First-principles data

Calculations on the C–F complex (CO–FO) in monoclinic hafnium oxide (space group P2_1/c) (charge +2, spin 1/2, on the O site with 3 Hf at a mean 2.08 Å and the O site with 3 Hf at a mean 2.08 Å, about C1 symmetry, nucleus: O with 4 Hf at 2.09 to 2.23 Å, 2.68 Å from the atom with the most spin) with PBEsol on HSE06 geometries yield an isotropic ¹⁷O hyperfine coupling a of -4.64 MHz, an axial ¹⁷O hyperfine coupling b (A∥ = a + 2b) of -2.19 MHz, a quadrupole coupling eQVzz/h of ¹⁷O of -0.87 MHz and a net spin on the atom (in its Voronoi cell) of 0.016 electrons.
Calculations on cobalt disilicide (space group Fm-3m) (fluorite structure, uniaxial tension along [100], all other stress components relaxed) with r2SCAN (remark: run without spin, though a magnetic state lies lower at the highest stress) yield a strain energy (at 1% tensile strain) of 0.5 meV/atom, a strain energy (at 2.5% tensile strain) of 3.1 meV/atom, a strain energy (at 5% tensile strain) of 11.9 meV/atom, a strain energy (at 7.5% tensile strain) of 25.6 meV/atom, a strain energy (at 10% tensile strain) of 43.7 meV/atom and a strain energy (at 12.5% tensile strain) of 65.3 meV/atom.
With r2SCAN, we obtain for an O atom (bonded to 1 In, 1 Ga and 2 Zn; 3.67 Å from the defect) at an O vacancy holding two H (charge 0; as two H on metals; the missing O was bonded to 1 In and 3 Zn; nearest metals Zn at 1.8 Å, In at 2.1 Å, Zn at 2.1 Å, Zn at 2.6 Å and Zn at 3.5 Å) in amorphous multicomponent oxide with In, Ga and Zn cations in a mole ratio of 1:1:2 (remark: such values missed their lab check; a learned potential made the glass; the sign means little, as η is near 1) a quadrupole coupling C_Q of ¹⁷O of 1.97 MHz and a field-gradient asymmetry η of 1.
Calculations on a Zn atom (bonded to 5 O; 3.22 Å from the defect) at an O vacancy holding one H (charge +1; as H on metal; the missing O was bonded to 2 Ga and 1 Zn; nearest metals Ga at 1.8 Å, Zn at 2.0 Å, Ga at 2.8 Å, Zn at 3.2 Å and In at 3.3 Å) in amorphous InGaZnO4 (a-InGaZnO4) with LAK on r2SCAN geometries (remark: such values missed their lab check; a learned potential made the glass) yield a quadrupole coupling C_Q of ⁶⁷Zn of -22.6 MHz.
Calculations on an O vacancy with added 2 H near the interface of nitrided SiO2 on the polar faces of 4H-SiC (0.9 Å into the amorphous SiO2 from interface 1, the Si face, (0001), of 4H-SiC against nitrided SiO2) with HSE06 (remark: one site in one model; this method missed its lab check) yield an isotropic C-13 hyperfine coupling of the atom with the most spin (charge state +1) of 91.8 MHz.
With CCSD(T)//PBE0-D3(BJ), we obtain for the gas-phase reaction BCl2(NEtMe) → BHCl2 + MeN=CHMe (remark: not checked against measurements) an activation enthalpy at 298 K (one step) of 249.8 kJ/mol.
Calculations on adsorption structure of H2O on bare, non-hydroxylated α-Al2O3(1-102) (molecular adsorbate, areal density 0.82 nm⁻²) with r2SCAN+rVV10 yield an adsorption energy (negative if bound) of -1.61 eV.
With PBEsol + Landauer transport, we obtain for the Σ11 (332)[1-10] symmetric tilt grain boundary in CsCl-type RhAl (remark: the same calculation in r2SCAN missed its lab check on pure metals' clean boundaries) a specific resistance of 3.45 fΩ m², a mean electron reflection probability of 59.8 % and a Landauer conductance per area of 0.1733 ×10¹⁵ S/m².
Calculations on the reaction O-H* + TiCl4 → O-TiCl3* + HCl on TiN(111) + 1 ML O (next-layer N sites) + 1/3 ML H (on O) (slab cell with a surface area of 0.93 nm²) with optB88-vdW//r2SCAN+rVV10 (remark: not checked against measurements; a structure isn't fully relaxed) yield a reaction energy (from the separated reactants to the adsorbed products) of -0.62 eV, a reaction energy (from the separated reactants to the separated products) of -0.35 eV and a desorption energy of the gaseous product of 0.27 eV.
Calculations on a substitutional Te impurity at the Sb site (TeSb) in zinc-blende aluminum antimonide (1×10²⁰ cm⁻³ of defects in the +1 charge state, neglecting phonon-carrier scattering) with PBEsol (partly with r2SCAN force constants) + T-matrix and Boltzmann transport (remark: the same calculation in r2SCAN missed its lab check on dopants that give free carriers; the defect's scattering is probably a little low) yield a mean phonon-defect scattering rate from the force-constant change alone (0.5 THz) of 0.0021 ns⁻¹, a mean phonon-defect scattering rate from the force-constant change alone (1 THz) of 0.050 ns⁻¹, a mean phonon-defect scattering rate from the force-constant change alone (1.5 THz) of 1.6 ns⁻¹, a mean phonon-defect scattering rate from the force-constant change alone (2 THz) of 8.0 ns⁻¹ and a mean phonon-defect scattering rate from the force-constant change alone (3 THz) of 3.1 ns⁻¹.
Calculations on the layered Ruddlesden-Popper perovskite Ba4Hf3O10 (stress-free I4/mmm structure, axes of the undistorted Ruddlesden-Popper cell, a ≤ b) with LDA (remark: this method missed its lab check; its symmetry isn't settled) yield a lattice constant a of 4.125 Å, a lattice constant b of 4.125 Å, a lattice constant c of 29.694 Å and a volume per formula unit of 252.67 Å³.
Calculations on the reaction [C2H3O2]* + Ru(PhEt)(Et-chd) → [C2H3O2]Ru(PhEt)* + Et-chd (Ru(PhEt)(Et-chd) = (1-ethyl-1,4-cyclohexadiene)(ethylbenzene)ruthenium) at a full inhibitor layer of acetic acid (bound by AcOH + NH2* → C2H3O2* + NH3; 4.3 per nm²) on amorphous Si3N4 with 4.3 NH2 and 4.3 NH per nm² (1.16 nm² cell) with ωB97M-V//r2SCAN+rVV10 (remark: not checked against measurements; from a constrained structure, not a true saddle; its edge-sharing tetrahedra may be unusually reactive; one patch of a glass that a learned potential made; the products lie above the transition state; the slab has a lower form) yield a transition-state energy (relative to the separated reactants) of 1.54 eV.
With transition-state theory on RPBE//r2SCAN+rVV10, we obtain for the reaction GeH2(g) + Cl* → GeH2Cl* (insertion in a surface bond) at a surface Ge atom next to Si on chlorine-terminated Si(001)-2×1 surface (lateral cell area of 2.36 nm²) (remark: not checked against measurements; a barrierless path may exist) a log10 of the rate of crossing the barrier in s⁻¹ (from the gas at 1 Torr, per free site, 400 °C) of -0.8, a log10 of the rate of crossing the barrier in s⁻¹ (from the gas at 1 Torr, per free site, 600 °C) of -0.2, a log10 of the rate of crossing the barrier in s⁻¹ (from the gas at 1 Torr, per free site, 800 °C) of 0.2 and a log10 of the rate of crossing the barrier in s⁻¹ (from the gas at 1 Torr, per free site, 1000 °C) of 0.5.
With PBE0-D3(BJ), we obtain for the gas-phase reaction PdCp2 + H2O → PdCp(OH) + CpH (remark: not checked against measurements; a ground state's spin is unsure) a reaction enthalpy at 298 K of 127.8 kJ/mol and a reaction entropy at 298 K and 1 bar of 36 J/(mol K).
Calculations on a surface Rh atom (bonded to 9 Rh, and to 2 C of the adsorbate; 0.1 Å below the adsorbate-free surface's top heavy atom; one of 2 alike) beside intact adsorbed benzotriazole on bare (111)-oriented rhodium surface (adsorbed at an areal density of 1.01/nm²) with RPBE ΔSCF on r2SCAN+rVV10 geometries (remark: its lab check passed, but had no case like this) yield a core-level Rh 3d5/2 binding energy (from the Fermi level, calibrated to one measured line) of 307.02 eV and a core-level Rh 3d5/2 binding-energy shift (relative to the substrate's own line) of -0.20 eV.
Calculations on a substitutional P impurity at the O site (PO) in wurtzite zinc oxide (space group P6_3mc) (charge 0, spin 1/2, about C1 symmetry, nucleus: Zn with 3 O at 1.94 to 1.97 Å and 1 P at 2.27 Å, 2.27 Å from the atom with the most spin) with PBEsol on HSE06 geometries (remark: the isotropic part lacks core polarization) yield an isotropic ⁶⁷Zn hyperfine coupling a of 9.85 MHz and an axial ⁶⁷Zn hyperfine coupling b (A∥ = a + 2b) of 5.23 MHz.
With r2SCAN, we obtain for SrAu2In2 intermetallic (space group Pnma) (DFT-r2SCAN optimised structure, b_0 < a_0 < c_0) a ballistic conductance per area (across the (001) plane) of 0.297 ×10¹⁵ S/m², a ballistic conductance per area (across the (100) plane) of 0.327 ×10¹⁵ S/m², a ballistic conductance per area (across the (010) plane) of 0.449 ×10¹⁵ S/m², a ballistic conductance per area (across the (110) plane) of 0.428 ×10¹⁵ S/m², a ballistic conductance per area (across the (101) plane) of 0.325 ×10¹⁵ S/m² and a ballistic conductance per area (across the (011) plane) of 0.437 ×10¹⁵ S/m².
With r2SCAN+rVV10, we obtain for the reaction Si-Si + NH3 → Si-NH2 + H-Si of one molecule with one Si-Si bond in amorphous SiOₓ with x = 1.5 (modelled as Si44O66) (at one 2.34 Å bond picked as typical, with the attacked Si bonded to 2 O and 2 Si, and the leaving Si to 4 Si at angles of 96°, 97° and 104° to the bond, at the transition state) (remark: the glass is a bond-switching model; the highest of 2 saddles) a Bader charge of the attacked Si of 2.37 e, a Bader charge of the leaving Si of 0.16 e, a Bader charge of the molecule's N of -1.44 e and a Bader charge of the transferred H of 0.46 e.
With HSE06 on r2SCAN+rVV10 geometries, we obtain for polar o-ZrO2 with 6.25% of the cations replaced by Y and 1.56% of the O sites left vacant as compensation (in-plane lattice fixed to the polar phase's (001) plane at -1% biaxial strain, most stable orientation of this phase, one Zr30Y2O63 special quasirandom structure) (remark: not checked against measurements) a calculated band gap (counting any defect levels) of 4.85 eV.
Calculations on the third intermediate in the aqueous cleavage of the Ge-O bond of Ge(OH)3-OH by HF (3 further explicit waters, etchant at 1 mol/L, associative path; at this point: adduct) with ωB97M-V/SMD//B3LYP-D4 yield a Ge-O Wiberg bond order (bond to the leaving group) of 0.43, an intrinsic atomic orbital charge on the central Ge of 1.78 e, an intrinsic atomic orbital charge on the leaving O of -0.71 e and a Ge-F Wiberg bond order (new bond) of 0.50.
Calculations on rock-salt yttrium monosulfide with RPBE + Boltzmann transport (remark: the same calculation in r2SCAN missed its lab check; the mean free path is too short for Boltzmann transport to be reliable) yield a phonon-limited resistivity at 295 K of 30.1 μΩ cm, a phonon-limited resistivity at 373 K of 38.4 μΩ cm and a phonon-limited resistivity at 673 K of 68.4 μΩ cm.
Calculations on atomic N adsorbed on hydroxylated monoclinic ZrO2(-111), with 4.5 bridging OH per nm² (coverage 0.75 per nm²) with r2SCAN+rVV10 yield a shortest bond from adsorbate N to surface Zr of 2.21 Å and a shortest bond from adsorbate N to surface O of 1.40 Å.
With rev-vdW-DF2//r2SCAN+rVV10, we obtain for Hf(OEt)4 adsorbed on amorphous SiO2 with 4.1 OH per nm² (coverage 0.34 per nm², reacted: split into HfC6H15O3 (on O) and C2H5O (on Si), 1 Hf-O bond opened) (remark: the same calculation in r2SCAN+rVV10 missed its lab check; one small patch, and a learned potential made the glass; counts from the monomer, though the vapour can be largely dimers; the surface is metastable, as it has a lower form; other products may be lower) a reactive adsorption energy from the gas (negative if exothermic) of -1.68 eV.
Calculations on an O atom (bonded to 1 In and 2 Ga; to 2 In and 2 Ga without the defect; 2.20 Å from the defect) at an O vacancy holding one H (charge -1; as H on metal; the missing O was bonded to 1 In and 3 Ga; nearest metals Ga at 1.5 Å, Ga at 2.1 Å, Ga at 2.1 Å, In at 2.3 Å and In at 3.5 Å) in a-In-Ga-O (cation ratio In:Ga = 1:5) with r2SCAN (remark: not checked against measurements; a learned potential made the glass; metals trap two of the electrons, and in HSE06 such forms are almost never as stable as charge +1; without the cell's charged background, about 0.2 eV higher per unit of positive charge; with the core hole its sign may differ) yield an initial-state O 1s binding-energy shift (relative to its element's mean in the defect-free film) of 0.11 eV and an initial-state O 1s binding-energy shift (relative to the same atom without the defect) of -0.20 eV.